With harmonic transition-state theory on r²SCAN+rVV10//rev-vdW-DF2, we obtain for the reaction Rh(C2H4)2(Cp)* + O* → Rh(C2H4)2* + cyclo[CH(O)CHCHCHCH]* on Rh(111) precovered with 5.1 O per nm² (surface cell area 1.57 nm²) (remark: the same calculation in rev-vdW-DF2 missed its lab check on clean surfaces' barriers; only an estimate, as no saddle converged; the slab's lower magnetic state isn't used; may be too fast, as any rise to the separated fragments isn't counted) a log10 of the forward rate constant in s⁻¹ (200 °C, per site at unit coverages) of 0.2, a log10 of the forward rate constant in s⁻¹ (300 °C, per site at unit coverages) of 2.5 and a log10 of the forward rate constant in s⁻¹ (400 °C, per site at unit coverages) of 4.1.
Calculations on the reaction SiF3* → SiF2* + F* on Si/Ti-terminated Ti5Si3(0001) with harmonic transition-state theory on rev-vdW-DF2 (remark: this method missed its lab check on barriers; the program warned about an electronic state) yield a log10 of the forward rate constant in s⁻¹ (200 °C) of 3.0, a log10 of the forward rate constant in s⁻¹ (300 °C) of 4.8, a log10 of the forward rate constant in s⁻¹ (400 °C) of 6.1 and a log10 of the backward rate constant in s⁻¹ (300 °C, per site at unit coverages) of -2.6.
Calculations on the reaction Ru(C6H6)(tmm)* → Ru(CH2C(CH)CH2)(C6H6)* + H* on Ru(0001) precovered with 7.5 CO per nm² (1.59 nm² cell, tmm: trimethylenemethane) with harmonic transition-state theory on rev-vdW-DF2 (remark: this method missed its lab check on clean surfaces' barriers; may be too fast, as any rise to the separated fragments isn't counted) yield a log10 of the forward rate constant in s⁻¹ (200 °C) of 10.1, a log10 of the forward rate constant in s⁻¹ (300 °C) of 10.6 and a log10 of the forward rate constant in s⁻¹ (400 °C) of 11.0.
With harmonic transition-state theory on RPBE//rev-vdW-DF2, we obtain for the reaction SiClI2* → SiClI* + I* on Si-terminated C49-TiSi2(021) (axes a < c < b) (remark: the surface itself rearranges; an adsorbate has partly split; further bonds break past the saddle) a log10 of the forward rate constant in s⁻¹ (200 °C) of 11.4, a log10 of the forward rate constant in s⁻¹ (300 °C) of 11.5 and a log10 of the forward rate constant in s⁻¹ (400 °C) of 11.7.
With harmonic transition-state theory on optB88-vdW//rev-vdW-DF2, we obtain for surface decomposition of AlHF* to AlH* + F* on the Al termination of NiAl(100) (remark: the same calculation in rev-vdW-DF2 missed its lab check on barriers) a log10 of the forward rate constant in s⁻¹ (200 °C) of 7.7, a log10 of the forward rate constant in s⁻¹ (300 °C) of 8.4, a log10 of the forward rate constant in s⁻¹ (400 °C) of 9.0 and a log10 of the backward rate constant in s⁻¹ (300 °C, per site at unit coverages) of 5.3.
Calculations on the reaction Ni(CO)4* → Ni(CO)3* + CO* on Ni-terminated δ-Ni2Si(100) (axes b < a < c) precovered with 2.9 N(CH3)2 per nm² (surface cell area 1.05 nm²) with harmonic transition-state theory on rev-vdW-DF2 (remark: this method missed its lab check on clean surfaces' barriers; the layer rearranges into a higher form than its reference, and a lower one may exist; an adsorbed state may be short-lived; it may split as it lands; the saddle is mainly another motion than the bond's breaking; may be too fast, as any rise to the separated fragments isn't counted) yield a log10 of the forward rate constant in s⁻¹ (200 °C) of 12.6, a log10 of the forward rate constant in s⁻¹ (300 °C) of 12.6 and a log10 of the forward rate constant in s⁻¹ (400 °C) of 12.6.
Calculations on the dissociation of adsorbed SiCl into adsorbed Cl and Si on the Co/Si-terminated CoSi2(110) surface with harmonic transition-state theory on rev-vdW-DF2 (remark: this method missed its lab check on barriers) yield a log10 of the forward rate constant in s⁻¹ (200 °C) of 2.8, a log10 of the forward rate constant in s⁻¹ (300 °C) of 4.5, a log10 of the forward rate constant in s⁻¹ (400 °C) of 5.8 and a log10 of the backward rate constant in s⁻¹ (300 °C, per site at unit coverages) of 8.6.
Calculations on (CH3)3CN ligand loss, Mo((CH3)3CN)2(N(CH3)2)2(ads) → Mo((CH3)3CN)(N(CH3)2)2(ads) + (CH3)3CN(ads), on Mo(321) with 16.2 B atoms/nm² preadsorbed (surface cell area 1.67 nm²) with harmonic transition-state theory on RPBE//rev-vdW-DF2 (remark: an adsorbed state may be short-lived; the barrier may be far too high, as the path may not begin at the reactant's lowest pose; the surface itself rearranges; only an estimate, as no saddle converged; may be too fast, as any rise to the separated fragments isn't counted) yield a log10 of the forward rate constant in s⁻¹ (200 °C) of 1.5, a log10 of the forward rate constant in s⁻¹ (300 °C) of 3.4 and a log10 of the forward rate constant in s⁻¹ (400 °C) of 4.8.
Calculations on the reaction Mo((CH3)3CN)2(N(CH3)2)2* → Mo((CH3)3CN)(N(CH3)2)2* + (CH3)3CN* on Si-terminated tetragonal MoSi2(112) precovered with 4.8 CH3 per nm² (surface cell area 1.65 nm²) with harmonic transition-state theory on RPBE//rev-vdW-DF2 (remark: the surface itself rearranges; the layer rearranges into a higher form than its reference, and a lower one may exist; getting through the layer probably has a higher barrier; no saddle, and the path may rise further; may be too fast, as any rise to the separated fragments isn't counted; the reactant is unbound in this method, so this means little) yield a log10 of the forward rate constant in s⁻¹ (200 °C) of -81.3, a log10 of the forward rate constant in s⁻¹ (300 °C) of -66.1 and a log10 of the forward rate constant in s⁻¹ (400 °C) of -55.4.
Calculations on the cleavage of one Cl atom from adsorbed SiCl2I to form SiClI* and Cl* on the Sc/Si termination of ScSi(010) (axes chosen so that c < a < b) with harmonic transition-state theory on r²SCAN+rVV10//rev-vdW-DF2 (remark: the same calculation in rev-vdW-DF2 missed its lab check on barriers) yield a log10 of the forward rate constant in s⁻¹ (200 °C) of 11.2, a log10 of the forward rate constant in s⁻¹ (300 °C) of 11.5, a log10 of the forward rate constant in s⁻¹ (400 °C) of 11.7 and a log10 of the backward rate constant in s⁻¹ (300 °C, per site at unit coverages) of 2.6.
Calculations on the AlH(CH3)* → Al(CH3)* + H* step on the (101) face of Al/Cu-terminated θ-CuAl2 with harmonic transition-state theory on r²SCAN+rVV10//rev-vdW-DF2 (remark: the same calculation in rev-vdW-DF2 missed its lab check on barriers) yield a log10 of the forward rate constant in s⁻¹ (200 °C) of 11.5, a log10 of the forward rate constant in s⁻¹ (300 °C) of 11.8, a log10 of the forward rate constant in s⁻¹ (400 °C) of 12.1 and a log10 of the backward rate constant in s⁻¹ (300 °C, per site at unit coverages) of 8.6.
Calculations on the reaction SiH3N(CH3)2* → N(CH3)2* + SiH3* on Si-terminated tetragonal WSi2(112) precovered with 4.0 N(CH3)2 per nm² (1.24 nm² cell) with harmonic transition-state theory on optB88-vdW//rev-vdW-DF2 (remark: the same calculation in rev-vdW-DF2 missed its lab check on clean surfaces' barriers; only an estimate, as no saddle converged; may be too fast, as any rise to the separated fragments isn't counted) yield a log10 of the forward rate constant in s⁻¹ (200 °C) of -9.6, a log10 of the forward rate constant in s⁻¹ (300 °C) of -6.2, a log10 of the forward rate constant in s⁻¹ (400 °C) of -3.8 and a log10 of the reaction probability per collision from the gas (300 °C, if the layer doesn't block it) of -18.3.
Calculations on the loss of one O atom from adsorbed CF2O to the Ir(100) surface, leaving CF2* and O* with harmonic transition-state theory on RPBE//rev-vdW-DF2 (remark: the reactant is unbound in this method, so this means little) yield a log10 of the forward rate constant in s⁻¹ (200 °C) of 5.9, a log10 of the forward rate constant in s⁻¹ (300 °C) of 7.1 and a log10 of the forward rate constant in s⁻¹ (400 °C) of 7.9.
Calculations on the dissociation of adsorbed SiH3N(CH3)2 into adsorbed N(CH3)2 and SiH3 on Si-terminated Mo3Si(110) with 7.4 preadsorbed Br atoms per nm² (surface cell area 1.35 nm²) with harmonic transition-state theory on rev-vdW-DF2 (remark: this method missed its lab check on clean surfaces' barriers; may be too fast, as any rise to the separated fragments isn't counted) yield a log10 of the forward rate constant in s⁻¹ (200 °C) of -24.9, a log10 of the forward rate constant in s⁻¹ (300 °C) of -18.9, a log10 of the forward rate constant in s⁻¹ (400 °C) of -14.8 and a log10 of the reaction probability per collision from the gas (300 °C, if the layer doesn't block it) of -31.8.
Calculations on the reaction Al(CH3)(Cp)* → Al(Cp)* + CH3* on Al-terminated Ni2Al3(10-11) with harmonic transition-state theory on r²SCAN+rVV10//rev-vdW-DF2 (remark: the same calculation in rev-vdW-DF2 missed its lab check on barriers; the barrier may be too low, as DFT didn't follow the whole path) yield a log10 of the forward rate constant in s⁻¹ (200 °C) of 9.0, a log10 of the forward rate constant in s⁻¹ (300 °C) of 10.0, a log10 of the forward rate constant in s⁻¹ (400 °C) of 10.6 and a log10 of the backward rate constant in s⁻¹ (300 °C, per site at unit coverages) of 5.5.
With harmonic transition-state theory on r²SCAN+rVV10//rev-vdW-DF2, we obtain for the reaction Sc(MeCp)3* → Sc(cyclo[C(CH2)CHCHCHCH])(MeCp)2* + H* on Al/Sc-terminated Al3Sc(111) precovered with 2.0 (MeCp) per nm² (surface cell area 2.03 nm²) (remark: the same calculation in rev-vdW-DF2 missed its lab check on clean surfaces' barriers; the surface itself rearranges; may be too fast, as any rise to the separated fragments isn't counted) a log10 of the forward rate constant in s⁻¹ (200 °C) of 3.9, a log10 of the forward rate constant in s⁻¹ (300 °C) of 5.6 and a log10 of the forward rate constant in s⁻¹ (400 °C) of 6.7.
Calculations on CHCHCHCHCH* + O* → CHCHCHCHC* + OH* on Pt(111) with harmonic transition-state theory on optB88-vdW//rev-vdW-DF2 (remark: the same calculation in rev-vdW-DF2 missed its lab check on barriers) yield a log10 of the forward rate constant in s⁻¹ (200 °C, per site at unit coverages) of 0.5, a log10 of the forward rate constant in s⁻¹ (300 °C, per site at unit coverages) of 2.7, a log10 of the forward rate constant in s⁻¹ (400 °C, per site at unit coverages) of 4.3 and a log10 of the backward rate constant in s⁻¹ (300 °C, per site at unit coverages) of 2.1.
Calculations on the reaction HCl* → Cl* + H* on Al-terminated γ-TiAl(110) precovered with 11.0 Cl per nm² (1.37 nm² cell) with harmonic transition-state theory on rev-vdW-DF2 (remark: this method missed its lab check on clean surfaces' barriers; the surface itself rearranges; the layer rearranges into a lower form than its reference; the layer has a lower arrangement that the search missed; counts from the reactant's rearranged layer; the top may be too high, as its layer is in a higher form than the reactant's; may include a further rebuilding of the surface; the layer is metastable) yield a log10 of the forward rate constant in s⁻¹ (200 °C) of -10.4, a log10 of the forward rate constant in s⁻¹ (300 °C) of -6.7 and a log10 of the forward rate constant in s⁻¹ (400 °C) of -4.0.
With harmonic transition-state theory on rev-vdW-DF2, we obtain for the reaction AlH(CH3)2* + CuI* → AlH(CH3)2I* + Cu* on Al/Cu-terminated η2-CuAl(001) (axes b < c < a) (remark: this method missed its lab check on barriers) a log10 of the forward rate constant in s⁻¹ (200 °C, per site at unit coverages) of 2.0, a log10 of the forward rate constant in s⁻¹ (300 °C, per site at unit coverages) of 4.0, a log10 of the forward rate constant in s⁻¹ (400 °C, per site at unit coverages) of 5.4 and a log10 of the backward rate constant in s⁻¹ (300 °C, per site at unit coverages) of 7.8.
With harmonic transition-state theory on r²SCAN+rVV10//rev-vdW-DF2, we obtain for the reaction AlCl3* → AlCl2* + Cl* on Al/Co-terminated CoAl(110) precovered with 3.3 PF3 per nm² (0.91 nm² cell) (remark: the same calculation in rev-vdW-DF2 missed its lab check on clean surfaces' barriers; the slab's lower magnetic state isn't used; may be too fast, as any rise to the separated fragments isn't counted; further bonds break past the saddle) a log10 of the forward rate constant in s⁻¹ (200 °C) of 8.6, a log10 of the forward rate constant in s⁻¹ (300 °C) of 9.4, a log10 of the forward rate constant in s⁻¹ (400 °C) of 9.9 and a log10 of the reaction probability per collision from the gas (300 °C, if the layer doesn't block it) of 0.0.
Calculations on the reaction HI* → H* + I* on Al/Ir-terminated IrAl(110) precovered with 4.9 I per nm² (1.02 nm² cell) with harmonic transition-state theory on r²SCAN+rVV10//rev-vdW-DF2 (remark: the same calculation in rev-vdW-DF2 missed its lab check on clean surfaces' barriers) yield a log10 of the forward rate constant in s⁻¹ (200 °C) of 11.4, a log10 of the forward rate constant in s⁻¹ (300 °C) of 11.7, a log10 of the forward rate constant in s⁻¹ (400 °C) of 11.9 and a log10 of the backward rate constant in s⁻¹ (300 °C, per site at unit coverages) of 3.3.
Calculations on the decomposition of adsorbed Mo(NH2)Cl5 to adsorbed MoCl5 and NH2 over the Mo/N-terminated (001) surface of β-Mo2N with harmonic transition-state theory on optB88-vdW//rev-vdW-DF2 (remark: the same calculation in rev-vdW-DF2 missed its lab check on barriers; the path may rise further; only an estimate, as no saddle converged; further bonds break past the saddle) yield a log10 of the forward rate constant in s⁻¹ (200 °C) of 8.5, a log10 of the forward rate constant in s⁻¹ (300 °C) of 9.3, a log10 of the forward rate constant in s⁻¹ (400 °C) of 9.8 and a log10 of the backward rate constant in s⁻¹ (300 °C, per site at unit coverages) of -9.7.
Calculations on the reaction Ta(NH3)Cp2* → Ta(NH3)(Cp)* + (Cp)* on N-terminated ε-TaN(10-11) with harmonic transition-state theory on r²SCAN+rVV10//rev-vdW-DF2 (remark: the same calculation in rev-vdW-DF2 missed its lab check on barriers; a much lower path may exist; an earlier saddle may be higher; only an estimate, as no saddle converged) yield a log10 of the forward rate constant in s⁻¹ (200 °C) of -1.2, a log10 of the forward rate constant in s⁻¹ (300 °C) of 1.6, a log10 of the forward rate constant in s⁻¹ (400 °C) of 3.5 and a log10 of the backward rate constant in s⁻¹ (300 °C, per site at unit coverages) of -5.8.
Calculations on TaI5(a) → TaI4(a) + I(a) on Al-terminated Al3Ta(110) predosed to a coverage of 17.2 H atoms/nm² (surface cell area 1.4 nm²) with harmonic transition-state theory on r²SCAN+rVV10//rev-vdW-DF2 (remark: the same calculation in rev-vdW-DF2 missed its lab check on clean surfaces' barriers; the surface itself rearranges; it may split as it lands; the search may have missed a lower arrangement of the layer; may include a further rebuilding of the surface; may be too fast, as any rise to the separated fragments isn't counted) yield a log10 of the forward rate constant in s⁻¹ (200 °C) of 11.5, a log10 of the forward rate constant in s⁻¹ (300 °C) of 11.6 and a log10 of the forward rate constant in s⁻¹ (400 °C) of 11.7.